Calculated properties

Compound, Symmetry, Case, Method, Remark, Result
elementary step *HCOOH → *CHOH + *O on Ir(111) in the presence of 1.9 adsorbed MeCp per nm², -, surface cell area 1.61 nm², harmonic transition-state theory on RPBE//rev-vdW-DF2, any barrier to entering the layer is left out, "log10 of the reactive sticking probability at 300 °C, assuming no blocking by the layer -15.5"
"splitting of surface-bound SiHCH₂CHCH₂ into surface-bound SiCH₂CHCH₂ and one hydrogen adatom on the nickel/silicon-terminated (010) face of NiSi (b the shortest axis, c the longest)", -, -, optB88-vdW//rev-vdW-DF2, the same calculation in rev-vdW-DF2 missed its lab check, forward activation barrier from the adsorbed reactant 0.66 eV
H₂* dissociation to 2 H* on Ru(0001) pre-covered with 11.8 F atoms/nm², -, surface cell area 1.02 nm², rev-vdW-DF2, this method missed its lab check on clean surfaces' barriers, "forward activation barrier from the adsorbed reactant 0.57 eV; activation energy of the reverse reaction from the separately adsorbed products 0.67 eV; apparent activation barrier, referenced to the gas-phase reactant 0.51 eV"
reaction Al(N(CH3)2)I2* → Al(N(CH3)2)I* + I* on Al-terminated D023-ZrAl3(110), -, -, harmonic transition-state theory on r2SCAN+rVV10//rev-vdW-DF2, the same calculation in rev-vdW-DF2 missed its lab check on barriers; no saddle was found on the path, "lg(k_rev/s⁻¹) at 300 °C, site-normalised, unit coverages 10.5; common logarithm of the reaction probability per molecule striking the surface from the gas at 300 °C 0.0"
"originally adsorbate-free diamond(100) with rows of non-buckled dimers in 2×1 order, with 2.0 Cl nm⁻² added by adsorption", -, "removal of one surface atom as CCl(g), 1.01 nm² surface cell", r2SCAN+rVV10, not checked against measurements; an upper bound; its electronic state is in doubt; r2SCAN+rVV10's magnetism here may be an artefact, "removal energy at the easiest site found, with any ligands taken from the surface 8.32 eV"
clean m-ZrO₂ (001) surface, -, "etch step CF4(g) → CF3 (on 1 O and 1 Zr) + F (on 2 Zr) (CF4 breaking its C-F bond), 1.07 nm² surface cell", transition-state theory on rev-vdW-DF2//r2SCAN+rVV10, "not checked against measurements; the surface is metastable, as it has a lower form", log10(r/s⁻¹) for barrier crossing per vacant site from the gas at 1 Torr and 25 °C -18.8; log10(r/s⁻¹) for barrier crossing per vacant site from the gas at 1 Torr and 250 °C -9.9; log10(r/s⁻¹) for barrier crossing per vacant site from the gas at 1 Torr and 600 °C -4.9; log₁₀[k(25 °C)/s⁻¹] for reaction from the adsorbed complex -11.4; log₁₀[k(250 °C)/s⁻¹] for reaction from the adsorbed complex -1.3
normal-density SiO₂ continuous random network generated by bond switching, -, "reaction Si-O + HCl → Si-Cl + H-O of one molecule with one Si-O bond, breaking one 1.64 Å bond, chosen for its low saddle-point energy, between an attacked Si with 4 O ligands and a leaving O linking 2 Si at an angle of 113°", PBE0-D3(BJ) on r2SCAN+rVV10 geometries, the glass is a bond-switching model, computed Γ-point band gap of the cell before the molecule is introduced 8.31 eV; computed supercell band gap at Γ with the unreacted molecule nearby 7.82 eV; computed band gap Eg at Γ for the transition structure 6.91 eV; computed product-state energy gap of the cell at the Gamma point 8.17 eV
(001) surface of SnF₄, -, "reaction Sn* + 4 F* + 3 Htfac(g) → Sn vacancy + SnF(tfac)3(g) + 3 HF(g) (tfac = trifluoroacetylacetonate) at a top Sn atom (originally bonded to 6 F), 1.65 nm² surface cell", HSE06-D3(BJ)//r2SCAN+rVV10, r2SCAN+rVV10 missed its lab check on which materials etch, overall reaction energy per removed atom 3.78 eV
MgZn3Se4, P-43m, "vanadium (V, which isn't a vacancy) on Zn's site, an ordered alloy", r2SCAN with HSE06 band edges, such peaks were too low in GaN; this method missed its lab check on levels, vertical emission energy for radiative hole capture by the 0 state 1.18 eV
amorphous In-Ga-Zn oxide (In:Ga:Zn = 3:2:1), -, "O atom (bonded to 3 In; 3.47 Å from the defect) at interstitial H (charge -1; as a hydroxyl; nearest metals Ga at 2.3 Å, Ga at 2.5 Å, In at 2.6 Å, In at 3.1 Å and In at 3.2 Å)", LAK on r2SCAN geometries, "such values missed their lab check; a learned potential made the glass; metals trap two of the electrons, and in HSE06 such forms are almost never as stable as charge +1; includes a lasting rearrangement of the glass", C_Q (e²qQ/h) of ¹⁷O 5.16 MHz
adsorbate-free Ti(0001) surface, -, "ordered monolayer of the amine C8H19N (R-NH2 → RNH2*, R = octyl), molecular coverage 4.49 nm⁻², 1 per periodic cell", r2SCAN+rVV10 on rev-vdW-DF2 geometries, "not checked against measurements; r2SCAN+rVV10's magnetism here may be an artefact; without spin, though the layer may be magnetic", SAM formation energy per molecule vs the unfunctionalized surface and gas-phase precursor (negative if exothermic) -1.82 eV
V_Si-3H complex near the HfO₂/Si(001) interface, -, "depth 3.1 Å in the Si, upper (001) face against HfO₂, interface 1", DFT-r2SCAN, one site in one model; includes a wider rearrangement of the stack; not checked against measurements, "EB (positive = exothermic binding) from 3 atomic H, same charge 0 on both sides of the reaction 8.78 eV; binding energy w.r.t. 3 gas-phase H atoms (positive when bound), Fermi level at the conduction band edge of Si 8.80 eV"
HfO2, Pca21, "La on Hf's site next to Zr on Hf's site, charge 0, spin 1/2, about C1 symmetry, nucleus: Hf with 7 O at 2.03 to 2.26 Å, 4.01 Å from the atom with the most spin", PBEsol on HSE06 geometries, "a lower, rearranged state exists; the electron may be partly the host's own; the isotropic part lacks core polarization", isotropic hyperfine coupling constant of ¹⁷⁷Hf 6.92 MHz; axial part (A∥ − A_iso)/2 of the ¹⁷⁷Hf hyperfine tensor 5.23 MHz
Ru₂Al₃, I4/mmm, "point defect Bᵢ, in 1 bar B₂H₆ + 1 bar H₂, provided no compound precipitates", PBEsol on rescaled r2SCAN geometries, "not checked against measurements; beyond the dilute limit, so only a formal value", log₁₀ solubility of B (B/host atomic ratio) at 400 °C -1.3; log₁₀ solubility of B (B/host atomic ratio) at 800 °C 1.0
"indium zinc oxide (amorphous, 1 In per 2 Zn)", -, "Zn atom (neighbours O at 1.98, 1.99, 1.99 and 2.08 Å; H at 1.83 Å; nearest metal Zn at 2.91 Å; 1.83 Å from the defect) at interstitial H (charge -1; as H on metal; nearest metals Zn at 1.8 Å, In at 1.9 Å, In at 2.3 Å, Zn at 2.8 Å and Zn at 3.2 Å)", LAK on r2SCAN geometries, such values missed their lab check; a learned potential made the glass; usually not the lowest form at this charge; includes a lasting rearrangement of the glass, C_Q(⁶⁷Zn) -13.3 MHz; EFG asymmetry parameter η 0.71
the gas-phase protolysis HfCl4 + HBr → HfBrCl3 + HCl, -, -, ωB97M-V//ωB97X-D3(BJ), this method missed its lab check on transition metals' reaction enthalpies, "ΔrH(298 K) 2.5 kJ/mol; reaction Gibbs free energy (T = 100 °C, p = 1 bar) -0.6 kJ/mol; reaction Gibbs free energy (T = 200 °C, p = 1 bar) -1.2 kJ/mol; reaction Gibbs free energy (T = 300 °C, p = 1 bar) -1.8 kJ/mol; reaction Gibbs free energy (T = 400 °C, p = 1 bar) -2.4 kJ/mol"
"indium zinc oxide (amorphous, 1 In per 1 Zn)", -, "O atom (bonded to 2 In and 2 Zn; 2.93 Å from the defect) at interstitial H (charge +1; as a hydroxyl; nearest metals Zn at 2.3 Å, Zn at 2.3 Å, Zn at 2.6 Å, In at 2.6 Å and In at 2.8 Å)", DFT-r2SCAN, such values missed their lab check; a learned potential made the glass, C_Q (e²qQ/h) of ¹⁷O 2.72 MHz; EFG asymmetry parameter η 0.80
an O vacancy with added 2 H near the interface of orthorhombic Hf0.5Zr0.5O2(100) on amorphous Al2O3, -, 0.7 Å into the amorphous Al2O3 from interface 1, DFT-HSE06, one site in one model; this method missed its lab check, "isotropic HFCC (91Zr) of the atom with the largest spin population, charge state +1 59.0 MHz"
gas-phase abstraction MoH2(EtCp)2 + H → MoH2(cyclo[C(CH2CH2)CHCHCHCH])(EtCp) + H2, -, -, r2SCAN-D4//ωB97X-D3(BJ), the same calculation in ωB97M-V missed its lab check on activation energies, enthalpy of the doublet transition state relative to the separated reactants at 298 K 7.0 kJ/mol
"aqueous conversion of [Cd(C4H5O6)(H2O)6]⁺ (capped trigonal prismatic, singlet, ligand bound by 1 carboxyl O, protonated at alcohol O ×2 and carboxyl O) to [Cd(C4H5O6)(H2O)5]⁺ (octahedral, singlet, ligand bound by 1 carboxyl O, protonated at alcohol O ×2 and carboxyl O)", -, "balanced by liquid water; ligand, in any protonation state: L-tartrate", LC-ωPBE-D3(BJ)/SMD//B3LYP-D4 with no outer waters, not checked against measurements, standard ΔG at 25 °C -22.6 kJ/mol
amorphous In-Ga-Zn oxide (In:Ga:Zn = 2:3:1), -, "O atom (bonded to 2 Ga and 1 Zn; 3.77 Å from the defect) at interstitial H (charge -1; as H on metal; nearest metals Ga at 1.6 Å, Ga at 2.3 Å, Ga at 2.5 Å, Ga at 2.7 Å and Ga at 3.0 Å)", DFT-r2SCAN, such values missed their lab check; a learned potential made the glass; usually not the lowest form at this charge, C_Q (e²qQ/h) of ¹⁷O 6.01 MHz; EFG asymmetry parameter η 0.75
"indium zinc oxide (amorphous, 1 In per 3 Zn)", -, "Zn atom (bonded to 4 O; 3.18 Å from the defect) at interstitial H (charge +1; as a hydroxyl; nearest metals Zn at 2.3 Å, In at 2.5 Å, In at 2.5 Å, In at 2.7 Å and In at 2.8 Å)", LAK on r2SCAN geometries, such values missed their lab check; a learned potential made the glass, C_Q(⁶⁷Zn) 20.2 MHz
clean (110) facet of RuO₂, -, "ordered monolayer of the sulfonic acid C6H6O3S (R-SO3H → RSO3* + H*, R = phenyl, H* on a surface anion), molecular coverage 2.55 nm⁻², 1 per periodic cell", BEEF-vdW on rev-vdW-DF2 geometries, not checked against measurements; r2SCAN+rVV10's magnetism here may be an artefact, work function Φ of the uncoated substrate 5.78 eV
InAs (space group F-43m) doped with 2.8×10²⁰ cm⁻³ Ga occupying 1.56% of the In sublattice, -, "periodically arranged neutral impurities, cell dimensions from r2SCAN+rVV10 for the undoped crystal, no spin-orbit interaction", DFT-r2SCAN, not checked against measurements, "valence-band shift ΔEv relative to the undoped crystal, aligned at the host cores -0.004 eV; band-unfolding weight of the VBM state 100 %; Ga character of the VBM 0.3 %; CBM energy of the doped crystal relative to the pristine CBM, after alignment at the host cores -0.017 eV; unfolded weight at the conduction band edge Ec 100 %; Ga-projected weight of the conduction-band edge 1.0 %"